spinel CdFe2O4: theory against experiment

### Néel temperature
| source | value | notes |
|---|---|---|
| r²SCAN+U | 14 K | calculated |
| expt. | 13 K | spinel |